First-principles data

With r²SCAN on HSE06 geometries, we obtain for Zn on a lattice site in elemental silicon (Si) (charge 0, spin 1, about C3v symmetry, nucleus: Si with 4 Si at 2.33 to 2.36 Å, 3.95 Å from the atom with the most spin, mean of 3 alike) (remark: the ground state is unsure; sensitive to the k-mesh) a net spin within the atom's Voronoi cell of 0.009 electrons.